At the SCAN level, LaIr3 in R-3m, No. 166 shows a volume of 18.2 Å³/atom.
At the HSE06 level, spinel Fe2GeO4 shows a computed band gap of 2.15 eV. Experiment gives it an optical gap of 2.3 eV (spinel, single crystal, approximate, optical absorption edge).
According to PBE0, BaZnP2O7 in P-1, No. 2 (remark: of the electrons alone, at long wavelengths) has a refractive index of 1.65 and a birefringence of 0.0509.
According to QSGW, CaAlSiN3 in Cc, No. 9 (on the r2SCAN structure) has a computed band gap of 6.52 eV. Experimentally, CaAlSiN3 (Cmc21) has an optical gap of 5.3 eV (powder, absorption edge, approximate, diffuse reflection).
According to PBEsol, cubic Sb2O3 has a formation energy of -1.32 eV/atom. As measured, Sb2O3 (Fd-3m) has a formation enthalpy of -344.3 kcal/mol for Sb4O6 (senarmontite, 298 K).
According to PBE+D3, LaSbS2Br2 in P21/c has a lattice constant a of 8.754 Å, a lattice constant b of 9.179 Å, a lattice constant c of 16.893 Å and a cell angle β of 104.67 degrees.
According to BLYP, Cs2CrO4 in Pnma, No. 62 has a formation energy of -2.17 eV/atom. Measurements on it find a formation enthalpy of -1429 kJ/mol (orthorhombic).
At the optB86b-vdW level, YFe3 in R-3m, No. 166 shows a volume of 14.6 Å³/atom.